{"compound": "Ce3Tb5N8", "space_group": "R-3m", "method": "DFT (r2SCAN)", "net magnetic moment excluding Tb 4f moments [μB per formula unit]": 0.00}